Calculated properties

| formula | symmetry | case | method | remark | result |
|---|---|---|---|---|---|
| Sc_Co defect 0.9 Å beneath the Co/Si-terminated (100) surface of CoSi | - | Sc shifts off the site during geometry optimization | BEEF-vdW on rescaled rev-vdW-DF2 geometries | the same calculation in rev-vdW-DF2 missed its lab check on pure metals; the clean slab may be magnetic | ΔE for host + Sc(s) → host with Sc replacing one Co + Co(s, ferromagnetic) -0.17 eV |
| elementary reaction ZrF4(ads) + AlH3(ads) → AlH3F(ads) + ZrF3(ads) on the Al-terminated (110) surface of ZrAl3 (D0_23) | - | - | RPBE//rev-vdW-DF2 | this method puts whole depositions too far uphill | ΔE of reaction with adsorbates at infinite separation 0.82 eV |
| Ta2N | P-3m1 | free-standing 0.81 nm diameter [2-1-10] nanowire, 12 atoms per repeat, as Ta8N4 | r²SCAN | not checked against measurements; magnetic here, unlike the bulk, perhaps spuriously | energy ΔE above the bulk crystalline phase (T = 0 K) 1.203 eV atom⁻¹; energy relative to bulk, normalised to the nominal surface area (T = 0 K) 2.94 J m-2 |
| rutile MgF2 | #136 | Be-on-Mg substitution (BeMg), atoms exchanged with reservoirs of the pure elements | HSE | not checked against measurements | ΔH_f (E_F = E_VBM + E_g/2) 2.21 eV; lowest-formation-energy charge state at midgap 0.00 e; formation energy in the +1 charge state with the Fermi level at the valence band maximum 2.05 eV; formation energy in the 0 charge state with the Fermi level at the valence band maximum 2.21 eV |